BEEF-vdW on rescaled rev-vdW-DF2 geometries predicts that an atomic O overlayer on the mixed Si–Ti-terminated (210) facet of TiSi (axes b < c < a, 5.1 O atoms/nm²) (remark: the same calculation in rev-vdW-DF2 missed its lab check on pure metals) has an E<sub>ads</sub> per O atom vs. gas-phase H<sub>2</sub>O − H<sub>2</sub>, negative when exothermic of -1.39 eV.
r2SCAN+rVV10 on rescaled rev-vdW-DF2 geometries predicts that an adsorbed atomic O layer on the Ru(10-11) face (10.6 O/nm²) (remark: the same calculation in rev-vdW-DF2 missed its lab check on pure metals) has an E<sub>ads</sub> per O atom vs. gas-phase H<sub>2</sub>O − H<sub>2</sub>, negative when exothermic of -0.22 eV.